First-principles data

Crystal & Symmetry & Case & Method & Remark & Result \\
\hline
an extra Nb atom in amorphous TiSi & - & relaxed from the largest voids, mean over sites & r²SCAN & not checked against measurements; a learned potential made the glass & solution energy relative to bulk Nb -0.08 eV \\
monoclinic HfO2 & P21/c & As on Hf's site, charge +1, no free-carrier scattering, 1e20 defects/cm³ & r2SCAN + T-matrix and Boltzmann transport & this method missed its lab check on dopants that give free carriers; the defect's scattering is probably a little low; the host's anharmonic force constants fit less well than usual & average phonon-defect scattering rate at 1.5 THz 2.3 ns⁻¹; average phonon-defect scattering rate at 2 THz 9.0 ns⁻¹; average phonon-defect scattering rate at 3 THz 59 ns⁻¹; average phonon-defect scattering rate at 4 THz 72 ns⁻¹; average phonon-defect scattering rate at 6 THz 85 ns⁻¹; average phonon-defect scattering rate at 8 THz 150 ns⁻¹ \\
second TS in the oxidation of the Si-Si linkage of the SiH2(SiH3)-SiH3 Si cluster by anionic HO2⁻ in aqueous solution & - & 2 further explicit waters, etchant at 1 mol/L, multistep oxidation; at this point: Si-O forms, Si-Si breaks, O-O breaks and H transfer & ωB97M-V/SMD//B3LYP-D4 & - & Si–Si(leaving group) Wiberg bond index 0.69; partial charge on the central Si from IAO population analysis 0.16 e; charge of the departing Si atom in the intrinsic atomic orbital basis 0.66 e; WBI of the forming Si–O bond 0.19 \\
α-cristobalite SiO2(101) surface with 4.9 single silanols/nm² & - & etch step (*O)2HfF2 + HF(g) → (*O)HfF3 + *OH (HF breaking the Hf-O back bond; once the site has reacted with 1 HF; Hf in place of the reacting Si atom; the site also has a dative bond to *OH), computational cell spanning 1.63 nm² in the surface plane & rev-vdW-DF2//r2SCAN+rVV10 & not checked against measurements; the path runs on past a lower adduct & reaction energy ΔE_r (product relative to isolated reactants) -0.49 eV \\
a-GaZnO (Ga:Zn = 2:1) & - & Ga atom (bonded to 4 O at 1.81 to 1.87 Å) (the 3rd highest in coupling of 3 such), defect-free, melt-quenched sample 5 & r2SCAN with semicore states & such values missed their lab check; a learned potential made the glass & C_Q (e²qQ/h) of ⁷¹Ga -14.7 MHz \\
single Ni atom adsorbed on a free-standing 2H-WSe2 monolayer at +4% biaxial strain & - & - & r2SCAN+rVV10 & the same atoms are lower as another defect; such values missed their lab check & (+/0) defect level above the top of the valence band -0.13 eV; (+/0) defect level below the bottom of the conduction band 1.24 eV; charge-state transition energy E(+1/0) on the absolute vacuum scale -5.53 eV \\
titanium disilicide & Fddd & freestanding (010) thin film (t = 0.62 nm), ordered fluorine adatoms on the upper surface at 4.9 per nm², 9 atomic planes, both surfaces ending in silicon and cut 0.72 Å above the nearest underlying titanium plane, axes a, b, c in order of increasing length & r²SCAN & - & perpendicular offset Δz of F above the highest-lying atom of the film 1.33 Å; shortest F(ads)–Ti interatomic distance 1.80 Å \\
ordered AlSb0.75As0.25 & P-43m & F atom occupying an As lattice site (F_{As}), atomically ordered alloy & HSE & - & shortest F–Al bond length, q = +2 1.89 Å; Δr(F) from the lattice site, q = +2 1.11 Å; shortest F–Al bond length, q = 0 1.89 Å; Δr(F) from the lattice site, q = 0 1.38 Å; shortest F–Al bond length, q = -2 1.80 Å; Δr(F) from the lattice site, q = -2 1.34 Å \\
Ge(001)-2x1:Cl & - & neutral Bi atom on Ge's site, cell cross-section 1.28 nm² parallel to the surface & RPBE//r2SCAN+rVV10 & r2SCAN+rVV10 missed its lab check & E_seg (layer 9 → layer 1), with that site's Cl released as ½ Cl2(g), negative if favorable -0.58 eV \\
iron monoaluminide & Pm-3m & cleavage along the (111) plane, 4.02 Å × 6.96 Å simulation cell, separated along a stepped cut & r2SCAN+rVV10 on r2SCAN geometries & not checked against measurements & ideal work of separation to form two relaxed surfaces in the most favorable configuration found with r2SCAN 6.11 J/m² \\
clean GaP(001)-2×4 with mixed dimers & - & reaction Si2H6(g) → SiH3* + SiH3* (dissociative adsorption; SiH3 goes to the Ga atom and SiH3 to the P atom) at the two atoms of one dimer (bare Ga and bare P), 2.36 nm² cell & HSE06-D3(BJ)//r2SCAN+rVV10 & its k-points omit Γ, so the gap may be too wide & computed thin-slab E_g including surface states prior to reaction 1.94 eV; highest occupied level of the slab relative to the vacuum level before the reaction -5.05 eV; energy of the slab's lowest unoccupied state relative to the vacuum level before reaction -3.12 eV; computed thin-slab band gap including surface states at the transition state 1.54 eV \\
Mn_i in amorphous Si2N2O & - & midgap Fermi level & PBEsol on r2SCAN geometries & not checked against measurements; a learned potential made the glass; no lower charge was tried; the guest binds to a flaw of the glass in some cells; this method may prefer other sites & equilibrium charge state 0.00 e \\
reaction SiN(C(CH3)(NCH3))(CH3)* → Me-amd* + Si* on Co/Si-terminated CoSi2(110) & - & Me-amd: N,N'-dimethylacetamidinate & RPBE//rev-vdW-DF2 & not checked against measurements & surface reaction energy ΔE, each adsorbate in its own cell 0.39 eV \\
pristine p(2×2)-reconstructed Ge(100) with buckled dimers & - & C atom (bonded to O and Co; one of 5 alike) of intact adsorbed dicobalt hexacarbonyl tert-butylacetylene, areal coverage of 0.78 per square nanometer & HSE06 ΔSCF on r2SCAN+rVV10 geometries & not checked against measurements; partly dissociated, with a bond stretched by over 18%; less sure, as electrons probably drifted into a level that the hole pulls down & core-level C 1s binding-energy shift (relative to C bonded to O and Co in gaseous CCTBA, a mean over 6 such atoms) -1.12 eV \\
interstitial O near the interface of SiO2 on Si(001) subjected to 1.5% biaxial compressive strain & - & 0.1 Å into the Si from interface 1, bonded to 2 Si at charge 0, bonded to 2 Si at charge -2 & HSE & one site in one model; a metastable level; its rebonding leaves an atom further out short of a bond; this method missed its lab check & ε_vert(-1→-2) − E_V(Si) 1.13 eV; E(q = -2, geometry of q = -1) − E(q = -2, relaxed geometry) 0.20 eV; ΔQ between the relaxed geometries of charge states -1 and -2 2.7 amu^½ Å \\
In dangling-bond defect (2 As + 2 O backbonds) at the Al2O3/InAs(001) interface with In termination & - & 1.0 Å into the InAs from interface 1, the upper cation-terminated (001) face of InAs against Al2O3, total charge 0, reaction: In-H → bare In + H in a nearby bond & HSE06 + transition-state theory with a kT/h prefactor & one path at one site in one model; the atom ends bonded to another, not bare; the bonds that change differ from those named; an end point may not be fully relaxed; more than one step, with one saddle converged; HSE06 and r2SCAN have different tops; not checked against measurements & log10 k_r (s⁻¹, ZPE-corrected, T = 125 °C) 2.8; log10 k_r (s⁻¹, ZPE-corrected, T = 400 °C) 7.2 \\
amorphous 1:1:4 indium-gallium-zinc oxide & - & O atom (bonded to 1 In and 2 Zn; 3.33 Å from the defect) at an O vacancy (charge 0; the missing O was bonded to 1 In and 2 Zn; nearest metals Zn at 1.6 Å, Zn at 1.7 Å, In at 1.8 Å, Zn at 2.8 Å and In at 3.0 Å) & HSE06 on r2SCAN geometries & such values missed their lab check; a learned potential made the glass; the sign means little, as η is near 1 & ¹⁷O quadrupolar coupling constant C_Q -3.60 MHz \\
polar Pca2₁ Hf0.75Zr0.25O2 containing Gd on 6.25% of cation sites together with compensating O-site vacancies on 1.56% of O sites & - & fully relaxed, one Hf23Zr7Gd2O63 SQS, lowest unconstrained polarization switching pathway found for 32 f.u. & HSE06 on r2SCAN+rVV10 geometries & 4f levels left out & computed E_gap (at the transition state) 5.1 eV \\
glassy In2O3 & - & In atom (bonded to 5 O; 3.36 Å from the defect) at an O vacancy holding one H (charge +1; as H on metal; the missing O was bonded to 4 In; nearest metals In at 2.3 Å, In at 2.4 Å, In at 2.5 Å, In at 2.6 Å and In at 3.5 Å) & r²SCAN & not checked against measurements; a learned potential made the glass; without the cell's charged background, about 0.2 eV higher per unit of positive charge; with the core hole its sign may differ & In 1s binding energy shift in the initial-state approximation, relative to the In mean in the pristine film -0.16 eV; ΔE_B(In 1s, initial state) with respect to the same site in the defect-free cell 0.07 eV \\
aqueous conversion of [Ca(C2O4)(OH)(H2O)6]⁻ (distorted dodecahedral, singlet, ligand bound by 1 carboxyl O) to [Ca(C2O4)(OH)(H2O)5]⁻ (capped trigonal prismatic, singlet, ligand bound by 1 carboxyl O) & - & balanced by liquid water; ligand, in any protonation state: oxalate & LC-ωPBE-D3(BJ)/SMD//B3LYP-D4 with no outer waters & not checked against measurements & standard Gibbs free energy change at 25 °C -7.8 kJ/mol \\
out-diffusion of hydrogen at the (111) face of molybdenum & - & 1.9 H atoms/nm², from the lowest-energy site at a depth of 2.15–4.3 Å to the lowest-energy site within 2.15 Å below the surface & RPBE on rescaled rev-vdW-DF2 geometries & the same calculation in rev-vdW-DF2 missed its lab check & effective barrier for the overall process, ZPE not included 0.25 eV \\
a free-standing (10-10) film of 6 cation layers cut from wurtzite (P63mc) AlN & - & 3×2 cell, bare, doped with 1 In for Al per 92 Å² cell, dopants in the outermost cation layer & r2SCAN+rVV10 & not checked against measurements; the k-mesh can miss a band edge & ionization energy of the surface near the dopants 5.68 eV; IP (far surface) 5.85 eV; EA (surface nearest the dopants) 3.52 eV; electron affinity (E_vac − E_C), far face 3.68 eV; computed E_gap (counting any surface states) 2.2 eV \\
clean W(110) & - & Cl atom (in Cl2Ti; bonded to Ti, and to W of the surface; one of 2 alike) of the adsorbed product of the step TiCl3* → TiCl2* + Cl* (earlier: TiCl4 dissociates at its bond to Cl), areal coverage of 0.88 per square nanometer & RPBE ΔSCF on r2SCAN+rVV10 geometries & its lab check passed, but had no case like this; the product may have lower forms & BE(Cl 2p3/2) relative to the Fermi edge with single-line experimental calibration 198.94 eV \\
Al3 Pt2 & P-3m1 & freestanding (10-10) thin film (t = 1.9 nm), 16 atomic planes thick, aluminum outermost on each side & RPBE on rescaled r2SCAN geometries & this method missed its lab check on elements' work functions & workfunction ϕ 3.82 eV \\